Simulation summary

At the r2SCAN level, Zr2CuAl [I4/mmm] shows a formation energy per atom of -0.28 eV/atom.
At the MS-PBEl level, Y3InS [Pm-3m] shows a formation energy per atom of -0.96 eV/atom.
At the PBEsol level, Sc3RuAg2 [P4/mmm] shows a formation energy per atom of -0.43 eV/atom.
At the RPA@r²SCAN level, B2 AuMg shows a formation energy per atom of -0.57 eV/atom.
At the MACE-MPA-0 (machine-learned potential) level, ScZr2N2 [Immm] shows a formation energy per atom of -1.47 eV/atom.
At the PBEsol level, Y2AgGa [P4/mmm] shows a formation energy per atom of -0.50 eV/atom.
According to r2SCAN, Cu2SiS3 [Imm2] has a formation energy per atom of -0.56 eV/atom.
At the LDA level, La2CuOsSi6 [Amm2] (remark: doubtful: it includes the strain energy of another functional's geometry) shows a formation energy per atom of -0.59 eV/atom.
According to PBEsol, TaNiGe [P-6m2] has a formation energy per atom of -0.37 eV/atom.
At the AM05 level, TiAgGa [P4/nmm] (remark: doubtful: it includes the strain energy of another functional's geometry) shows a formation energy per atom of -0.20 eV/atom.
According to HSE06, Ga2O3 [R3m] (remark: doubtful: it includes the strain energy of another functional's geometry) has a formation energy per atom of -1.90 eV/atom. Experimentally, Ga2O3 (monoclinic, C2/m) has a formation enthalpy of -1089.1 kJ/mol (298 K).
At the LDA level, RbKAs2F8 [C2] (remark: doubtful: it includes the strain energy of another functional's geometry) shows a formation energy per atom of -2.52 eV/atom.
According to r2SCAN, Hf3CN2 [I4/mmm] has a formation energy per atom of -1.70 eV/atom.
At the r²SCAN+rVV10 level, Cu3In2AlO6 [C2/m] (remark: doubtful: it includes the strain energy of another functional's geometry) shows a formation energy per atom of -1.65 eV/atom.
According to LDA, ZrTiGeS6 [P3m1] has a formation energy per atom of -1.16 eV/atom.
According to PBEsol, MgSc2SiN4 [I-42m] has a formation energy per atom of -1.40 eV/atom.